At the r2SCAN level, CaScAu4 (P4/mmm, tetragonal) shows a states at the Fermi level of 0.45 per eV per atom.

At the r2SCAN level, LaCe2Rh2Pd2Si4 (Immm, orthorhombic) shows a states at the Fermi level of 0.66 per eV per atom.

According to r2SCAN, Sr5Sn3F (I4/mcm, tetragonal) has a states at the Fermi level of 0.43 per eV per atom.

At the r2SCAN level, Rh9Ir2Pd (P4/mmm, tetragonal) shows a states at the Fermi level of 1.16 per eV per atom.

At the r2SCAN level, HfPt5Zn2 (I4/mmm, tetragonal) shows a states at the Fermi level of 0.34 per eV per atom.

At the r2SCAN level, Sc2NiSn6 (Cmmm, orthorhombic) shows a states at the Fermi level of 0.31 per eV per atom.

According to r2SCAN, Tl2Cu2SeS3 (C2, monoclinic) has a states at the Fermi level of 0.017 per eV per atom.

At the r2SCAN level, BaNb2As2 (I4/mmm, tetragonal) shows a states at the Fermi level of 0.44 per eV per atom.

At the r²SCAN+rVV10 level, Bi2SbAs (R-3m, rhombohedral) shows a states at the Fermi level of 0.13 per eV per atom.

According to r2SCAN, TiVCr (I4mm, tetragonal) has a states at the Fermi level of 0.91 per eV per atom.

At the r2SCAN level, SrAcB12 (Fm-3m, cubic) shows a states at the Fermi level of 0.068 per eV per atom.

According to r²SCAN+rVV10, CoCrTe2 (P21/c, monoclinic) has a states at the Fermi level of 0.14 per eV per atom.

According to r2SCAN, skutterudite YRu4P12 has a states at the Fermi level of 0.24 per eV per atom.

According to r2SCAN, ScPd2Zn (Fm-3m, cubic) has a states at the Fermi level of 0.56 per eV per atom.

According to r2SCAN, Pd6P (P21/c, monoclinic) has a states at the Fermi level of 0.46 per eV per atom.

At the r2SCAN level, La2CuZn (Fm-3m, cubic) shows a states at the Fermi level of 1.01 per eV per atom.

At the r2SCAN level, Cu3SnSeS3 (Cm, monoclinic) shows a states at the Fermi level of 0.50 per eV per atom.

At the r2SCAN level, EuAu2(SO4)4 (C2/m, monoclinic) shows a states at the Fermi level of 0.31 per eV per atom.

According to r2SCAN, Ca3CuSi3 (C2/m) has a states at the Fermi level of 0.23 per eV per atom.

According to r2SCAN, CaRuIn4 (Pmma, orthorhombic) has a states at the Fermi level of 0.58 per eV per atom.

At the r2SCAN level, ScZrFeSi2 (C2/m, monoclinic) shows a states at the Fermi level of 0.49 per eV per atom.

According to r²SCAN+U, CsPuIrO6 (C2/m, monoclinic) has a states at the Fermi level of 0.12 per eV per atom.

At the r2SCAN level, Fe2Co5Ni (I4/mmm, tetragonal) shows a states at the Fermi level of 0.53 per eV per atom.

At the r2SCAN level, Ca9In4H (I4/m, tetragonal) shows a states at the Fermi level of 0.68 per eV per atom.

At the r²SCAN+rVV10 level, AuTlSb (Pna21, orthorhombic) shows a states at the Fermi level of 0.18 per eV per atom.

According to r2SCAN, Y12Ni6In (Im-3) has a states at the Fermi level of 0.89 per eV per atom.

At the r2SCAN level, TiTaNb2 (P4/mmm) shows a states at the Fermi level of 1.41 per eV per atom.

At the r2SCAN level, CuMnFeTe4 (P4122, tetragonal) shows a states at the Fermi level of 0.45 per eV per atom.

According to r2SCAN, Pd2PtAgAu4 (P4/mmm, tetragonal) has a states at the Fermi level of 0.38 per eV per atom.

According to r2SCAN, CaLa2Si2 (P4/mbm, tetragonal) has a states at the Fermi level of 0.34 per eV per atom.

According to r2SCAN, Cr2RhIr (Pmm2, orthorhombic) has a states at the Fermi level of 0.70 per eV per atom.

At the r2SCAN level, Sc6Sn2ON (Fm-3m, cubic) shows a states at the Fermi level of 0.73 per eV per atom.